{"formula": "LaY₂LuO₆", "sg": "P3m1, no. 156", "case": "Sn_Lu center, 1 in every 4 substituted", "xc": "r2SCAN", "remark": "doubtful", "substitutional energy [eV]": 6.51}